## freestanding (100)-oriented film of rocksalt MgO (Fm-3m, 7 cation layers thick), 3×3 cell, bare, 1 Sr_Mg per 79 Å² cell, dopants in the outermost cation layer
r²SCAN+rVV10 results
remark: not checked against measurements
layer-resolved mean bond-vector change on doping, cation layer 7 from the dopant side: 0.00 angstrom